Q: What does scalar-relativistic r2SCAN give for an isolated neutral Te–Ba atom pair (spin treatment: unrestricted, state: lowest found)?
A: The net number of unpaired spins (0.35 Å apart) is 2, the net number of unpaired spins (0.4 Å apart) is 2, the net number of unpaired spins (0.45 Å apart) is 2, the net number of unpaired spins (0.5 Å apart) is 2, the net number of unpaired spins (0.7 Å apart) is 0.00 and the net number of unpaired spins (0.8 Å apart) is 4.

Q: What does scalar-relativistic r2SCAN give for an isolated pair of neutral Mg and Nb atoms (lowest electronic state found, spin-unrestricted)?
A: The net number of unpaired spins (1.1 Å apart) is 3, the net number of unpaired spins (1.2 Å apart) is 3, the net number of unpaired spins (1.3 Å apart) is 3 and the net number of unpaired spins (1.5 Å apart) is 1.

Q: What does scalar-relativistic MP2 give for an isolated neutral Mg–Sr atom pair (spin treatment: unrestricted, state: lowest found) (remark: unlike r2SCAN's)?
A: The net number of unpaired spins (0.7 Å apart) is 2, the net number of unpaired spins (0.8 Å apart) is 2, the net number of unpaired spins (0.9 Å apart) is 2, the net number of unpaired spins (1 Å apart) is 2, the net number of unpaired spins (2.6 Å apart) is 0.00 and the net number of unpaired spins (2.8 Å apart) is 0.00.

Task: estimate the scalar-relativistic ωB97M-V result for an isolated neutral B–Mo atom pair (spin treatment: unrestricted, state: lowest found) (remark: unlike r2SCAN's).
Answer: net number of unpaired spins (0.9 Å apart) 1, net number of unpaired spins (1.2 Å apart) 1 and net number of unpaired spins (1.6 Å apart) 1

Task: estimate the scalar-relativistic CCSD(T) result for an isolated neutral B–Rh atom pair (spin treatment: unrestricted, state: lowest found) (remark: unlike r2SCAN's).
Answer: net number of unpaired spins (0.2 Å apart) 0.00 and net number of unpaired spins (0.8 Å apart) 2

Q: What does scalar-relativistic PBE0 give for an isolated neutral Be–Os atom pair (spin treatment: unrestricted, state: lowest found) (remark: unlike r2SCAN's)?
A: The net number of unpaired spins (1 Å apart) is 0.00.

Task: estimate the scalar-relativistic MP2 result for an isolated neutral Ag–Re atom pair (spin treatment: unrestricted, state: lowest found) (remark: unlike r2SCAN's).
Answer: net number of unpaired spins (1.4 Å apart) 2

Task: estimate the scalar-relativistic r2SCAN result for an isolated neutral Ne–Sc atom pair (spin treatment: unrestricted, state: lowest found).
Answer: net number of unpaired spins (1 Å apart) 1, net number of unpaired spins (1.1 Å apart) 1, net number of unpaired spins (1.2 Å apart) 1, net number of unpaired spins (1.3 Å apart) 1, net number of unpaired spins (1.4 Å apart) 1 and net number of unpaired spins (1.5 Å apart) 1

Q: What does scalar-relativistic MP2 give for an isolated neutral Sb–Hg atom pair (spin treatment: unrestricted, state: lowest found) (remark: unlike r2SCAN's)?
A: The net number of unpaired spins (2.4 Å apart) is 1.

Q: What does scalar-relativistic Hartree-Fock give for an isolated pair of neutral Sr and Ba atoms (lowest electronic state found, spin-unrestricted) (remark: unlike r2SCAN's)?
A: The net number of unpaired spins (0.6 Å apart) is 2, the net number of unpaired spins (1.2 Å apart) is 4, the net number of unpaired spins (1.3 Å apart) is 4, the net number of unpaired spins (1.5 Å apart) is 4, the net number of unpaired spins (1.6 Å apart) is 2 and the net number of unpaired spins (3.25 Å apart) is 0.00.

Task: estimate the scalar-relativistic ωB97M-V result for an isolated pair of neutral Ca and Y atoms (lowest electronic state found, spin-unrestricted) (remark: unlike r2SCAN's).
Answer: net number of unpaired spins (0.7 Å apart) 1, net number of unpaired spins (0.8 Å apart) 1, net number of unpaired spins (2 Å apart) 1, net number of unpaired spins (2.6 Å apart) 3 and net number of unpaired spins (2.8 Å apart) 3

Q: What does scalar-relativistic r2SCAN give for an isolated pair of neutral Ge and Lu atoms (lowest electronic state found, spin-unrestricted)?
A: The net number of unpaired spins (0.8 Å apart) is 1, the net number of unpaired spins (0.9 Å apart) is 1, the net number of unpaired spins (1 Å apart) is 1, the net number of unpaired spins (1.1 Å apart) is 1, the net number of unpaired spins (1.2 Å apart) is 1 and the net number of unpaired spins (1.3 Å apart) is 1.

Task: estimate the scalar-relativistic LDA result for an isolated neutral Mn–Sr atom pair (spin treatment: unrestricted, state: lowest found) (remark: unlike r2SCAN's).
Answer: net number of unpaired spins (0.35 Å apart) 1

Task: estimate the scalar-relativistic Hartree-Fock result for an isolated pair of neutral Cr and Sb atoms (lowest electronic state found, spin-unrestricted) (remark: unlike r2SCAN's).
Answer: net number of unpaired spins (0.45 Å apart) 1, net number of unpaired spins (1 Å apart) 3, net number of unpaired spins (1.1 Å apart) 3 and net number of unpaired spins (1.6 Å apart) 5

Task: estimate the scalar-relativistic ωB97M-V result for an isolated pair of neutral H and Ta atoms (lowest electronic state found, spin-unrestricted) (remark: unlike r2SCAN's).
Answer: net number of unpaired spins (1.4 Å apart) 2

Q: What does scalar-relativistic PBE0 give for an isolated neutral Sc–Mo atom pair (spin treatment: unrestricted, state: lowest found) (remark: unlike r2SCAN's)?
A: The net number of unpaired spins (1.6 Å apart) is 3.

Task: estimate the scalar-relativistic ωB97M-V result for an isolated pair of neutral N and Mg atoms (lowest electronic state found, spin-unrestricted) (remark: unlike r2SCAN's).
Answer: net number of unpaired spins (1.8 Å apart) 3

Q: What does scalar-relativistic r2SCAN give for an isolated neutral He–I atom pair (spin treatment: unrestricted, state: lowest found)?
A: The net number of unpaired spins (1.4 Å apart) is 1, the net number of unpaired spins (1.5 Å apart) is 1, the net number of unpaired spins (1.6 Å apart) is 1, the net number of unpaired spins (1.8 Å apart) is 1, the net number of unpaired spins (2 Å apart) is 1 and the net number of unpaired spins (2.2 Å apart) is 1.

Q: What does scalar-relativistic r2SCAN give for an isolated neutral Re–Bi atom pair (spin treatment: unrestricted, state: lowest found)?
A: The net number of unpaired spins (2 Å apart) is 2.

Q: What does scalar-relativistic r2SCAN give for an isolated neutral Xe–La atom pair (spin treatment: unrestricted, state: lowest found)?
A: The net number of unpaired spins (3.5 Å apart) is 3 and the net number of unpaired spins (3.75 Å apart) is 3.

Task: estimate the scalar-relativistic LDA result for an isolated neutral Si–W atom pair (spin treatment: unrestricted, state: lowest found) (remark: unlike r2SCAN's).
Answer: net number of unpaired spins (1 Å apart) 0.00, net number of unpaired spins (1.3 Å apart) 2 and net number of unpaired spins (2.2 Å apart) 2

Q: What does scalar-relativistic MP2 give for an isolated neutral Ru–Tl atom pair (spin treatment: unrestricted, state: lowest found) (remark: unlike r2SCAN's)?
A: The net number of unpaired spins (1.8 Å apart) is 1.

Q: What does scalar-relativistic r2SCAN give for an isolated neutral V–I atom pair (spin treatment: unrestricted, state: lowest found) (remark: spin-contaminated, so the true ground state's may differ)?
A: The net number of unpaired spins (0.3 Å apart) is 0.00 and the net number of unpaired spins (0.35 Å apart) is 0.00.

Task: estimate the scalar-relativistic r2SCAN result for an isolated neutral N–Ba atom pair (spin treatment: unrestricted, state: lowest found).
Answer: net number of unpaired spins (1.1 Å apart) 1, net number of unpaired spins (1.2 Å apart) 1, net number of unpaired spins (1.3 Å apart) 1, net number of unpaired spins (1.4 Å apart) 1, net number of unpaired spins (1.5 Å apart) 1 and net number of unpaired spins (1.6 Å apart) 1